[MACE-MPA-0 (machine-learned potential)] tetragonal NiAu4Ag (P4/mmm), +4.5% [100]/[001] shear strain: lowest optical phonon at the zone centre (negative if imaginary) = 38.91 cm⁻¹
[DFT-PBEsol] orthorhombic HfSn2GeO8 (Cmm2): transverse speed of sound in a polycrystal = 3.687 km/s, elastic Debye temperature = 541.7 K
[DFT-r2SCAN] InGa3As3N (Pm), +2.4% uniaxial strain along [001]: lowest optical phonon at the zone centre (negative if imaginary) = 59.30 cm⁻¹
[rev-vdW-DF2] tetragonal VPd2Au (P4/mmm): density of states within about 0.2 eV of the Fermi level = 0.877 states/eV per atom, mean Fermi velocity = 4.147 10⁵ m/s, shear modulus (Hill average) = 59.28 GPa, Young's modulus (Hill average) = 160.6 GPa, elastic constant C11 = 296.9 GPa, elastic constant C12 = 114.0 GPa
[B3LYP] tetragonal ordered AlP0.5Sb0.5 (P-4m2), under biaxial strain of -1% in the (110) plane: computed band gap = 1.9 eV
[DFT-HSE06] hexagonal AuYO2 (P6_3/mmc): computed band gap = 1.0 eV
[MACE-MPA-0 (machine-learned potential)] rhombohedral Cd4SSe2Te (R3m), under biaxial strain of +2% in the (10-10) plane: volume = 31 Å³/atom
[HSE06+D3] trigonal LaH2I (P-3m1), +1.8% [11-20]/[0001] shear strain: lowest optical phonon at the zone centre (negative if imaginary) = 33.43 cm⁻¹
[WC] monoclinic MgCd5S6 (Cm), under biaxial strain of -3.6% in the (010) plane, other dimensions fixed: computed smallest direct gap = 1.603 eV
[CHGNet 0.3.0+D3(BJ) (machine-learned potential)] cubic cadmium(II) telluride, under biaxial strain of +1% in the (111) plane: energy relative to the unstrained cell = 0.129 meV/atom, mean in-plane stress, positive in tension = 0.020 GPa
[DFT-PBEsol] BaPtS (P63/mmc): density of states within about 0.2 eV of the Fermi level = 0.165 states/eV per atom
[DFT-HSE06] hexagonal TaVN2 (P-6): computed band gap = 0.0 eV
[PBEsol+SOC] InNbCu4 (F-43m) (remark: doubtful: a missing or small moment may come from starting with too little spin, or none): magnetic moment = 0.0 μB/atom
[vdW-DF3-opt2] rhombohedral Ca2AuO2Br (R-3m) (remark: without LO-TO splitting): highest zone-center phonon = 586 cm-1
[DFT-HSE06] B5P3AsSb (R3m): computed band gap = 0.8 eV
[DFT (LDA)] TaNbV2O10 (Amm2): formation energy = -2.7 eV/atom
[DFT-r2SCAN] tetragonal ordered AlSb0.5As0.5 (P-4m2), m/n superlattice, m = 2, n = 2: volume = 26 Å³/atom
[r2SCAN+rVV10] AgPd (P4/nmm), 2 + 2 superlattice: volume = 16 Å³/atom
[PBE0@PBE] rhombohedral calcium carbodiimide (R-3m): computed band gap = 5.6 eV
[SevenNet-l3i5+D3(BJ) (machine-learned potential)] orthorhombic Sc4Se3SCl4 (Fmm2), under biaxial strain of +1% in the (001) plane: energy relative to the unstrained cell = 1.724 meV/atom, mean in-plane stress, positive in tension = 1.142 GPa
[MACE-MPA-0+D3(BJ) (machine-learned potential)] monoclinic Zn3NCl2I (Pm): lowest optical phonon at the zone centre (negative if imaginary) = 54.81 cm⁻¹
[PET-OMat-S+D3(BJ) (machine-learned potential)] orthorhombic TiNiGe (Pnma), under biaxial strain of +0.75% in the (001) plane: volume = 14 Å³/atom
[DFT-r2SCAN] orthorhombic Mo6B3C (Amm2), under biaxial strain of -1% in the (001) plane (remark: without LO-TO splitting): highest zone-center phonon = 583 cm-1
[BEEF-vdW] IrNi2Ge4 (R-3m): density of states within about 0.2 eV of the Fermi level = 0.365 states/eV per atom